Calculated properties

compound, space group, case, method, result, experiment
BaTaAs2, P63/mmc, -, SevenNet-l3i5 (machine-learned potential), lowest optical phonon frequency at Γ (imaginary shown as negative) 38.94 1/cm, -
beta-InSe, P63/mmc, "+2% uniaxial strain along [0001], other dimensions held", DFT-LDA, lowest optical phonon frequency at Γ (imaginary shown as negative) 19.67 1/cm, -
Rb2KAg3Sb2, R-3m, -, GGA-PBEsol, lowest optical phonon frequency at Γ (imaginary shown as negative) 47.20 1/cm; mean high-frequency relative permittivity 8.357; isotropically averaged refractive index n(λ → ∞) 2.891, -
CdGaBiSe, R3m, -, GGA-PBEsol, lowest optical phonon frequency at Γ (imaginary shown as negative) 29.98 1/cm, -
Mo2GaC, C2/m, -, MACE-MPA-0 (machine-learned potential), lowest optical phonon frequency at Γ (imaginary shown as negative) 45.21 1/cm, -
AuPd2CoSn2, P3m1, -, PET-OMat-S (machine-learned potential), lowest optical phonon frequency at Γ (imaginary shown as negative) 61.94 1/cm, -
Zr4ZnCd, P4/nmm, -, PET-MAD-S 1.6 (machine-learned potential), lowest optical phonon frequency at Γ (imaginary shown as negative) 37.28 1/cm, -
B2 WMo, Pm-3m, -1% biaxial strain in the (001) plane, EAM (force field), lowest optical phonon frequency at Γ (imaginary shown as negative) 199.1 1/cm, -
UH2O4, Cmce, +3% biaxial strain in the (100) plane, r²SCAN, lowest optical phonon frequency at Γ (imaginary shown as negative) 48.66 1/cm; mean high-frequency relative permittivity 3.648; isotropically averaged refractive index n(λ → ∞) 1.910, "unstrained UH2O4 (β, Pbca): refractive index = 1.745 (at 589 nm, middle principal value)"
Hf2TaNbS8, P3m1, -, rVV10, lowest optical phonon frequency at Γ (imaginary shown as negative) 17.94 1/cm, -
Al5Sb3Se3, Pmm2, -, SevenNet-l3i5 (machine-learned potential), lowest optical phonon frequency at Γ (imaginary shown as negative) 36.74 1/cm, -
Nb3Ir3Ge2Si, P-62m, -, PET-OMat-S (machine-learned potential), lowest optical phonon frequency at Γ (imaginary shown as negative) 51.69 1/cm, -
Mg3Y4Co2, P2/m, -, SevenNet-0 (machine-learned potential), lowest optical phonon frequency at Γ (imaginary shown as negative) 69.94 1/cm, -
Sr2LiO2I, R-3m, -, SevenNet-l3i5 (machine-learned potential), lowest optical phonon frequency at Γ (imaginary shown as negative) 48.28 1/cm, -
Cs4Ge2Cl4IBr3, Amm2, -, GGA-PBEsol, lowest optical phonon frequency at Γ (imaginary shown as negative) -98.99 1/cm; 193 nm refractive index 1.909, -
CaCoNiGa2, P42/mmc, -, MACE-MPA-0 (machine-learned potential), lowest optical phonon frequency at Γ (imaginary shown as negative) 59.57 1/cm, -